Computed values

According to PBEsol on r2SCAN+rVV10 geometries, an M-phase (P21/c) HfO₂ (1̄11) film with 5 layers of metal ions and vacuum on both sides (44 Å² surface cell, 1 × (one O swapped for 2 Cl) on each of the top and bottom faces) (remark: not checked against measurements) has a surface energy per unit area (mean of both faces, relative to the crystal and free HCl and H2O at 0 K) of 0.48 J/m², a relative energy (references: monoclinic P21/c bulk, free HCl and free H₂O, 0 K) of 129.7 meV per cation, a formation energy of the Cl-substituted slab from the clean slab and HCl with loss of H₂O, per O replaced by 2 Cl (negative if favourable) of -1.907 eV and an abs. face-to-face vacuum-level offset of 0.00 eV. At the PBEsol on r2SCAN+rVV10 geometries level, a freestanding ZrO₂ membrane with (100) faces and 2 cation layers, derived from the cubic Fm-3m polymorph (uncovered surfaces, symmetry kept fixed) (remark: not checked against measurements; keeps its phase only while its symmetry is held) shows a surface energy per unit area (mean of both faces) of 2.75 J/m², a ΔE_tot w.r.t. the bulk P21/c phase of 2356.7 meV per cation and an abs. face-to-face vacuum-level offset of 0.00 eV. According to r2SCAN+rVV10, a free-standing (110) film of 8 cation layers cut from tetragonal (P42/nmc) Hf0.5Zr0.5O2 (indexed on a 3.6 × 3.6 × 5.2 Å cell, Hf and Zr in alternate planes, bare) (remark: not checked against measurements; it may have no barrier to the lower form; only metastable) has a surface energy per unit area (mean of both faces) of 2.06 J/m², a ΔE_tot w.r.t. the bulk P21/c phase of 516.5 meV per cation, an E_rel with respect to the lowest minimum located for this film of 89 meV per cation and an abs. face-to-face vacuum-level offset of 0.01 eV.